With rMS-RPBEl, we obtain for a (110)-oriented MoMnFeAl surface (space group No. 216) (6.1 Å film) (remark: doubtful) a work function of 4.62 eV.

Calculations on the (11-20) surface of Co3Al4 (space group R3m) (6.8 Å film) with WC yield a work function of 4.03 eV.